Calculations on AcFePuO₆ (P312) with r²SCAN+U yield a sizes of spin moments (with spin-orbit coupling, Fe) of 3.99 μB and a sizes of spin moments (with spin-orbit coupling, Pu) of 1.83 μB.
With r²SCAN, we obtain for U₃Pt₄Ga₂ (C2/m) a sizes of spin moments (with spin-orbit coupling, U) of 1.84 μB.
Calculations on Ni₂PtAu (P4/mmm) with r²SCAN yield a sizes of spin moments (with spin-orbit coupling, Ni) of 0.82 μB, a sizes of spin moments (with spin-orbit coupling, Pt) of 0.38 μB and a net spin moment (with spin-orbit coupling) of 1.89 μB per formula unit.
With r²SCAN+U+rVV10, we obtain for francisite-type BiCu₃O₂(SeO₃)₂Br a sizes of spin moments (with spin-orbit coupling, Cu) of 0.70 μB and a net spin moment (with spin-orbit coupling) of 2.99 μB per formula unit.
Calculations on Ca₃ScTe₄ (Cmmm) with r²SCAN+rVV10 yield a sizes of spin moments (with spin-orbit coupling, Sc) of 0.24 μB and a net spin moment (with spin-orbit coupling) of 0.41 μB per formula unit.
With r²SCAN, we obtain for HfFeGa₅ (P4/mmm) a sizes of spin moments (with spin-orbit coupling, Fe) of 1.73 μB.
Calculations on Tl₄HgPu₃O₁₂ (Im3̄m) with r²SCAN yield a sizes of spin moments (with spin-orbit coupling, Pu) of 1.83 μB and a net spin moment (with spin-orbit coupling) of 5.64 μB per formula unit.
With r²SCAN+rVV10, we obtain for FrEuCl3 (I4/mcm) a sizes of spin moments (with spin-orbit coupling, Eu) of 6.82 μB and a net spin moment (with spin-orbit coupling) of 6.98 μB per formula unit.
With r²SCAN+rVV10, we obtain for K₃NaU₂Te₆ (C2/m) a sizes of spin moments (with spin-orbit coupling, U) of 2.08 μB and a net spin moment (with spin-orbit coupling) of 3.83 μB per formula unit.
Calculations on Rb₂WBr₄Cl₂ (C2/m) with r²SCAN+U+rVV10 yield a sizes of spin moments (with spin-orbit coupling, W) of 1.22 μB.
With r²SCAN, we obtain for ScOsO₄ (P2₁/c) a sizes of spin moments (with spin-orbit coupling, Os) of 1.13 μB.
Calculations on LiAgPuCl₆ (P3̄1c) with r²SCAN+rVV10 yield a sizes of spin moments (with spin-orbit coupling, Pu) of 3.71 μB and a net spin moment (with spin-orbit coupling) of 3.86 μB per formula unit.
Calculations on YbCd₄O(BO₃)₃ (Cm) with r²SCAN yield a sizes of spin moments (with spin-orbit coupling, Yb) of 0.85 μB and a net spin moment (with spin-orbit coupling) of 0.91 μB per formula unit.
Calculations on LiBi₂IrO₆ (P2₁/c) with r²SCAN yield a sizes of spin moments (with spin-orbit coupling, Ir) of 0.62 μB.
Calculations on Cs₂CmBr₆ (P3̄m1) with r²SCAN+rVV10 yield a sizes of spin moments (with spin-orbit coupling, Cm) of 6.34 μB and a net spin moment (with spin-orbit coupling) of 5.93 μB per formula unit.
Calculations on BiMnO(PO₄) (P1̄) with r²SCAN+U yield a sizes of spin moments (with spin-orbit coupling, Mn) of 4.21 μB.
With r²SCAN, we obtain for Li3AgPu2Se6 (C2/m) a sizes of spin moments (with spin-orbit coupling, Pu) of 4.03 μB.
With r²SCAN, we obtain for Ba₂Cu₃CmO₆ (P4/mmm) a sizes of spin moments (with spin-orbit coupling, Cm) of 6.29 μB.
With r²SCAN+rVV10, we obtain for RbCoCrTe₃ (P2₁/m) a sizes of spin moments (with spin-orbit coupling, Co) of 2.14 μB, a sizes of spin moments (with spin-orbit coupling, Cr) of 3.10 μB, a sizes of spin moments (with spin-orbit coupling, Te) of 0.12 μB and a net spin moment (with spin-orbit coupling) of 0.48 μB per formula unit.
Calculations on CsKPuCl₆ (Cc) with r²SCAN+U yield a sizes of spin moments (with spin-orbit coupling, Pu) of 3.68 μB and a net spin moment (with spin-orbit coupling) of 3.86 μB per formula unit.
With r²SCAN, we obtain for Rh₂Cm₂O₇ (Fd3̄m) a sizes of spin moments (with spin-orbit coupling, Rh) of 0.44 μB, a sizes of spin moments (with spin-orbit coupling, Cm) of 5.98 μB and a net spin moment (with spin-orbit coupling) of 11.70 μB per formula unit.
Calculations on Ta6CrFe5 (Cmmm) with r²SCAN yield a sizes of spin moments (with spin-orbit coupling, Ta) of 0.25 μB, a sizes of spin moments (with spin-orbit coupling, Fe) of 1.45 μB and a net spin moment (with spin-orbit coupling) of 4.09 μB per formula unit.
With r²SCAN, we obtain for Hf₄Mn₃Ir (Pmmm) a sizes of spin moments (with spin-orbit coupling, Mn) of 3.19 μB, a sizes of spin moments (with spin-orbit coupling, Ir) of 0.23 μB and a net spin moment (with spin-orbit coupling) of 6.89 μB per formula unit.
Calculations on CsK₂OsO₄ (I4̄m2) with r²SCAN yield a sizes of spin moments (with spin-orbit coupling, Os) of 0.32 μB.